DFT results

With ωB97M-V//r²SCAN+rVV10, we obtain for the etch step (*O)4Si + HF(g) → (*O)3SiF + *OH (HF breaking the Si-O back bond) on bare α-quartz SiO2(0001), closed by siloxane bridges (1.44 nm² cell) (remark: r2SCAN+rVV10 missed its lab check on barriers; a higher saddle may lie on the way) an E(TS) − E(adsorbed state) of 1.76 eV, an E_TS − E_separated reactants of 1.53 eV and an activation energy of the reverse reaction, measured from an intermediate of 0.56 eV.

With HSE06-D3(BJ)//r²SCAN+rVV10, we obtain for the etch step (*Si)2(*SiF)SiF → the surface without it + SiF2(g) (SiF2 leaving, with its neighbour's F) on Si(100)-(2×1) passivated with one F per dimer atom (two per dimer) (1.18 nm² cell) (remark: r2SCAN+rVV10 missed its lab check on barriers; for the first to leave a perfect terrace; the products lie above the transition state; the saddle covers only part of the step) a kinetic barrier of 2.04 eV.